DFT results

Mn at the Σ17 (530)[001] STGB in bcc Mo, preferred interstitial site, areal solute density 1/0.87 nm⁻²
functional: r2SCAN
remark: this method missed its lab check
solute binding energy relative to a substitutional site in bulk Mo, negative if bound: 0.18 eV